Task: estimate the PET-MAD-S 1.6+D3(BJ) (machine-learned potential) result for Fr3YF6 (I4/m) (remark: without LO-TO splitting).
Answer: ω_max(Γ) 441 cm-1